{"compound": "calcium gold antimonide (Ca4Au3Sb)", "space_group": "I4/mmm", "method": "rev-vdW-DF2", "density of electronic states g(E) within roughly 0.4 eV on either side of the Fermi level [states/eV per atom]": 0.452}
{"compound": "rhodium silver silicide (Rh2AgSi)", "space_group": "P4/mmm", "method": "HISS", "density of electronic states g(E) within roughly 0.4 eV on either side of the Fermi level [states/eV per atom]": 0.312}
{"compound": "intermetallic Fe5Al8", "space_group": "I-43m", "system": "osmium at the iron position (13-fold site), 1 in 10", "method": "MS-PBEl", "density of electronic states g(E) within roughly 0.4 eV on either side of the Fermi level [states/eV per atom]": 0.363, "spin polarisation near the Fermi level [%]": -39.18, "maximum site-projected spin moment [μ_B]": 2.282}
{"compound": "cobalt aluminum silicide (Co2AlSi2)", "space_group": "P-3m1", "system": "gold at the aluminum position, 1 in 6", "method": "BLYP", "density of electronic states g(E) within roughly 0.4 eV on either side of the Fermi level [states/eV per atom]": 0.395}
{"compound": "strontium titanium oxide (Sr2Ti2O5)", "space_group": "P4/mmm", "system": "neutral titanium vacancy, 36-atom cell", "method": "WC", "density of electronic states g(E) within roughly 0.4 eV on either side of the Fermi level [states/eV per atom]": 0.322}
{"compound": "Mn2SiGe", "space_group": "P21", "method": "N12", "density of electronic states g(E) within roughly 0.4 eV on either side of the Fermi level [states/eV per atom]": 0.819, "spin polarisation near the Fermi level [%]": -23.43, "maximum site-projected spin moment [μ_B]": 1.068}
{"compound": "intermetallic TiPt12Sn3", "space_group": "P4/mmm", "system": "neutral tin on the platinum site (site 2 of 5), 32-atom cell", "method": "r2SCAN", "density of electronic states g(E) within roughly 0.4 eV on either side of the Fermi level [states/eV per atom]": 0.486}
{"compound": "intermetallic Ba2CuZn3Sn4", "space_group": "C222", "system": "aluminum at the tin position (site 1 of 3), 1 in 12", "method": "r2SCAN+SOC", "remark": "doubtful", "density of electronic states g(E) within roughly 0.4 eV on either side of the Fermi level [states/eV per atom]": 0.312}
{"compound": "Fe14ZnGe", "space_group": "Cmmm", "system": "neutral Fe vacancy (site 1 of 6), 32-atom cell", "method": "PBEsol", "density of electronic states g(E) within roughly 0.4 eV on either side of the Fermi level [states/eV per atom]": 0.948, "spin polarisation near the Fermi level [%]": -4.27, "net spin magnetic moment per cell [μ_B]": 58.73, "maximum site-projected spin moment [μ_B]": 2.473}
{"compound": "TaVW4Mo2", "space_group": "P-4m2", "system": "Zr substituting for Ta, 1 in 4", "method": "LDA", "density of electronic states g(E) within roughly 0.4 eV on either side of the Fermi level [states/eV per atom]": 0.498}
{"compound": "Y6Sb5Se", "space_group": "C2/m", "system": "silicon at the antimony position (site 2 of 3), 1 in 15", "method": "SOGGA11", "density of electronic states g(E) within roughly 0.4 eV on either side of the Fermi level [states/eV per atom]": 0.184}
{"compound": "intermetallic Mg4Rh2AuCu", "space_group": "R-3m", "system": "neutral rhodium vacancy, 32-atom cell", "method": "r2SCAN", "density of electronic states g(E) within roughly 0.4 eV on either side of the Fermi level [states/eV per atom]": 0.380}